compound & space group & theory & remark & result \\
\hline
rhombohedral Ba$_3$Sc$_4$O$_9$ & R$\bar{3}$m & HSE & - & calculated minimum direct energy gap 5.24 eV; calculated fundamental gap including spin–orbit effects 4.95 eV \\
tetragonal TbZrSb & I4/mmm & GGA-PBEsol & 4f moments left out & total magnetic moment per atom 0.0 Bohr magnetons per atom \\